Simulation summary

[rev-vdW-DF2] CH2CO* → CH2* + CO* on Mo(111) (remark: this method missed its lab check): activation barrier from the adsorbed reactant = 0.54 eV, energy of the transition state relative to the gas-phase reactant = -2.13 eV
[optB88-vdW//rev-vdW-DF2] dissociation of adsorbed RuCl(CO) into adsorbed Ru(CO) and Cl on Ru(0001) (remark: the same calculation in rev-vdW-DF2 missed its lab check): activation barrier from the adsorbed reactant = 0.38 eV